Calculated properties

Compound  Symmetry  Theory  Remark  Result
monoclinic BaPt2BiAs  P2_1/m, monoclinic  r2SCAN  -  Bader volume averaged over Ba sites 26.1 Å^3; Bader volume averaged over Pt sites 25.4 Å^3; Bader volume averaged over Bi sites 26.5 Å^3; Bader volume averaged over As sites 21.2 Å^3
LaMgZn11  C2/m  r2SCAN  -  interband part of Im ε(ω) at a photon energy of 3 eV 13; interband part of Im ε(ω) at a photon energy of 5 eV 4.6
Er2Al3Si2  C2/m  r2SCAN  metallic, and in good metals electrons carry most of the heat  B/G 1.31; longitudinal sound velocity vL 5.67 km s⁻¹; S-wave velocity VS 3.49 km s⁻¹; Debye-averaged speed of sound 3.85 km s⁻¹; Debye temperature (ΘD) 433 K; minimum lattice thermal conductivity κ_min 1.0 W/(m·K)
tetragonal Nb2Co2Pt  P4/mbm, tetragonal  r2SCAN  -  density of states at the Fermi energy including spin-orbit interaction 0.46 per eV per atom; cohesive energy including spin-orbit coupling 5.73 eV/atom
tetragonal SrAu2Zn6  P4/mmm, tetragonal  r2SCAN  -  orbital-resolved DOS at EF for Sr 4d (eV⁻¹ per Sr atom) 0.46; orbital-resolved DOS at EF for Au 5d (eV⁻¹ per Au atom) 0.064; orbital-resolved DOS at EF for Zn 3d (eV⁻¹ per Zn atom) 0.005
monoclinic C14H17NO2  P2_1, monoclinic  r2SCAN+rVV10  -  mh* (4° from a) 4.2 m0; mh* along b 11 m0; hole effective mass at 4° from the normal to the ab plane 36 m0
Sr2Rh3Ir  R-3m  r2SCAN  -  unscreened Drude plasma energy 4.27 eV; lowest bare plasma energy over all polarisations 4.08 eV; lowest plasmon energy 9.41 eV; LSPR quality factor −ε′/ε″ (λ = 633 nm) 0.67; solar energy absorption of an opaque layer 33 %; visible transmittance T_vis at a film thickness of 10 nm 24 %
HfTiAs2  P-6m2  r2SCAN  -  Re(ε) at 633 nm -1.7; absorptive part ε2 of the complex permittivity for 633 nm light 16